Computed values

## PdZn2Cu3 (space group P-3m1, no. 164)
PBE results
remark: doubtful: it includes the strain energy of another functional's geometry
alloy formation enthalpy from the Pm-3m parent compounds CuZn and CuPd: -65.69 meV per atom

## Pd2ZnCu3 (space group P-3m1, no. 164)
PBEsol results
remark: doubtful: the cell and its end members may not have kept one structure
alloy formation enthalpy from the Pm-3m parent compounds CuZn and CuPd: -54.36 meV per atom